Calculated properties

At the r2SCAN+D3(BJ)-ATM level, Sc3GeS2 in P-3m1 shows a mean atomic volume of 18.7 Å^3/atom.
At the SG4 level, a neutral Ga antisite on the Hf site (Ga_Hf) in Hf3Zr7Ga3Sb3 in P-62m (32-atom cell, chemical potentials of the pure elements) (remark: doubtful: it includes the strain energy of another functional's geometry) shows an E_f of 1.58 eV.
According to PET-OMat-S (machine-learned potential), a neutral Al antisite on the Ni site (Al_Ni) in Pt3NiAl5 in P3m1 (36-atom cell, chemical potentials of the pure elements) has an E_f of -1.43 eV.
At the PBEsol level, W2Fe3Si in P6_3/mmc shows a net magnetization of 0.70 μB/atom.
At the r2SCAN+rVV10 level, a (11-20) slab of CrRu3 in P-6m2 (slab thickness = 6.7 Å) (remark: doubtful) shows an electronic density of states near the Fermi level (within about 0.2 eV) of 1.105 states/eV per atom.
At the HSE06 level, a substitutional P impurity at the Te site (P_Te) (site 2 of 3) in Cd5ZnSe3Te3 in P3m1 (1-in-9 replacement) shows a calculated largest energy gap near the Fermi level of 1.141 eV and a calculated electronic gap between occupied and empty levels of 0.000 eV.
At the r2SCAN level, a (10-11) slab of Ir3Co2 in R-3m (slab thickness = 9.2 Å) shows a workfunction of 4.94 eV.
According to LDA, a (110) slab of Mg4GaSn5 in P4/mmm (slab thickness = 7.1 Å) has a workfunction of 4.25 eV.
At the B3LYP level, Ga substituting for Cu (site 1 of 2) in CuPtF6 in P-1 (1 in 6) shows a M_tot per cell of 4 μB and a maximum spin magnetic moment on a single atom of 0.796 μB.
At the PET-OMAD-S (machine-learned potential) level, MgSc4PdCu2 in R-3m shows an isotropic shear modulus μ (Hill approximation) of 31.53 GPa, an E_VRH of 83.86 GPa, a C11 of 135.0 GPa, a C12 of 63.27 GPa, a C13 of 48.73 GPa and a C33 of 147.6 GPa.
At the r2SCAN level, Ca9In3N2 in P-3m1 shows a unit-cell edge length a of 7.069 Å and a lattice parameter c of 8.693 Å.
According to r2SCAN+SOC, Mg2Cd3Se2Te3 in Cm has an effective mass of electrons of 0.14 m_0.
According to PBEsol, a sheet of UWO4F4 has a max. Γ phonon freq. (computed cell) of 1029 cm^-1.
According to GAM, a (110) film of MnAu2Zn (≈9 Å thick, Au → Pt substitution at the outermost Au sites) has a workfunction of 4.46 eV.
At the PBEsol level, a (11-20) slab of Ba2MgAu in R3m (slab thickness = 19.0 Å) shows an electronic density of states near the Fermi level (within about 0.2 eV) of 0.918 states/eV per atom.
At the PBEsol level, a (110) slab of RhCo in I4_1/amd (slab thickness = 9.0 Å) shows an electronic density of states near the Fermi level (within about 0.2 eV) of 1.696 states/eV per atom, an electron spin polarization in an energy window around EF of -11.14 % and a maximum spin magnetic moment on a single atom of 1.950 μB.
At the HSE12 level, SnGe4S2Te3 in Cm shows a calculated largest energy gap near the Fermi level of 0.717 eV and a calculated electronic gap between occupied and empty levels of 0.717 eV.
At the r2SCAN+D3(BJ)-ATM level, a sheet of GeAsSe in C2/m (N = 3 layers) shows a calculated lowest direct bandgap of 0.862 eV.
According to r2SCAN, a (110) slab of HfWO4 in I4_1md (slab thickness = 9.6 Å) has an ionization potential of 4.35 eV.
At the r2SCAN level, Y8CuSe7 in I4/mmm shows an electronic density of states near the Fermi level (within about 0.4 eV) of 0.427 states/eV per atom.
According to r2SCAN, a substitutional Ta impurity at the Nb site (Ta_Nb) in YNb2Pd9 in P4/mmm (1-in-8 replacement) has an electronic density of states near the Fermi level (within about 0.4 eV) of 0.857 states/eV per atom.
According to r2SCAN+SOC, As2SSe2 in R-3m (remark: doubtful: it includes the strain energy of another functional's geometry) has a formation energy from the elements of -0.08 eV/atom.
According to HSE06, a neutral In-site vacancy (V_In) (site 1 of 4) in RhIn5 in Pmma (supercell of 24 atoms, under rhodium-rich conditions) (remark: doubtful: it includes the strain energy of another functional's geometry) has an E_f of 0.82 eV.
At the PET-OMat-S (machine-learned potential) level, Hf2ZrAuN in P4/mmm shows a mean atomic volume of 17.3 Å^3/atom.
At the optB88-vdW level, a substitutional Ir impurity at the Co site (Ir_Co) in NbCo4Cu in F-43m (1-in-16 replacement) (remark: doubtful: it includes the strain energy of another functional's geometry) shows an energy of substitution of -0.05 eV.
At the r2SCAN level, the neutral O interstitial (O_i) in CrPd3 in Fmmm (periodic cell with 32 atoms) shows an electronic density of states near the Fermi level (within about 0.4 eV) of 1.063 states/eV per atom, a M_tot per cell of 0.048 μB and a maximum spin magnetic moment on a single atom of 3.431 μB.
According to HSE06, Zr2Ni2In in Cmmm (remark: doubtful: it includes the strain energy of another functional's geometry) has a formation energy from the elements of -0.51 eV/atom.
At the PBEsol level, a (010) slab of HfZr3N2 in Amm2 (slab thickness = 11.4 Å) shows an electronic density of states near the Fermi level (within about 0.2 eV) of 0.709 states/eV per atom.
According to PBEsol, the (001) surface of MgY2F8 in C2/m (12.9 Å film) has a γ_surf of 0.66 J/m^2.
At the r2SCAN level, a (001) slab of Sn3Se4 in C2/m (slab thickness = 12.4 Å) shows a mean nearest-neighbor separation of 2.674 Å, a distance between the top and bottom atomic planes of the slab of 11.33 Å and a shortest interatomic contact of 2.588 Å.
According to GAM, Sc3RuPt2 in P-3m1 (remark: doubtful: it includes the strain energy of another functional's geometry) has a formation energy from the elements of -0.78 eV/atom.
According to r2SCAN, the neutral C interstitial (C_i) in Nb5Ga2Sb in I4/mcm (periodic cell with 32 atoms) has a largest atomic shift in the host crystal of 0.066 Å.